Calculated properties

| Crystal | Space group | Theory | ε∞ (r2SCAN) |
|---|---|---|---|
| Mg2AsN3 | #36 | DFT (r2SCAN) | 4.37 |